First-principles data

Within PBEsol+U, CaMg₂O₄V [Cmmm, orthorhombic] (remark: not the ground state) is found to have a largest spin moment on one atom of 2.640 μB and an energy of mixing from Mg3VO4 and Ca3VO4 in the Cmmm structure of 60.39 meV/atom.

Within PET-OMat-S (machine-learned potential), Bi₂CdSr₂ [Cmc2₁, orthorhombic] is found to have an energy of formation of -0.70 eV per atom.

MgCdS2 [R3m] (+1.5% biaxial strain in the (0001) plane) was studied in PBEsol, where its volume equals 24.0 Å³ per atom.

Within PBEsol, HfRh₂Zn [Fm-3m, cubic] is found to have a density of states within about 0.2 eV of the Fermi level of 0.208 states/eV per atom, a mean Fermi velocity of 4.585 10⁵ m/s, a Drude plasma energy (mean over directions) of 2.909 eV and a resistivity times mean free path, ρλ (mean over directions) of 35.29 10⁻¹⁶ Ω m².

palladium diantimonide [Pnnm, orthorhombic] (+2.4% uniaxial strain along [010]) was studied in PBEsol, where its lowest optical phonon at the zone centre (negative if imaginary) equals 68.44 cm⁻¹.

Within rev-vdW-DF2, C₃Si₂ [C2/m, monoclinic] is found to have an energy of formation of 0.56 eV per atom.

Ga₂In₂S₃Se [P3m1, trigonal] (at 3 GPa) was studied in r²SCAN+D3(BJ), where its volume equals 22.9 Å³ per atom.

Ag₂ScSi₂ [I4/mmm, tetragonal] was studied in r²SCAN, where its lowest optical phonon at the zone centre (negative if imaginary) equals 75.76 cm⁻¹.

CHfN₃Nb₃ [Amm2, orthorhombic] was studied in HISS, where its density of states within about 0.2 eV of the Fermi level equals 0.217 states/eV per atom.

Within PBEsol, GaHg₂LiTe₄ [I-42m, tetragonal] (remark: without LO-TO splitting) is found to have a top optical phonon of 313 cm⁻¹.

Sr4Ir4AlGaSi2 [I4mm] was studied in HSE06, where its longitudinal speed of sound in a polycrystal equals 3.559 km/s, its transverse speed of sound in a polycrystal equals 2.252 km/s and its elastic Debye temperature equals 257.4 K.

Al3NPAs [Imm2] (-3% biaxial strain in the (001) plane) was studied in r²SCAN, where its longest distance from N to its first shell of neighbours equals 2.007 Å and its strain normal to the (001) plane equals 3.474 %.